When a pair made of oxygen-site nitrogen and oxygen-site nitrogen in alpha-quartz GeO₂ (charge state -1, total spin 1/2, approximate point group C1) is calculated with HSE06 (remark: this charge is never the stable one), the net spin on all the Ge atoms is 0.01 electrons, the net spin on all the N atoms is 0.95 electrons and the net spin on all the O atoms is 0.04 electrons.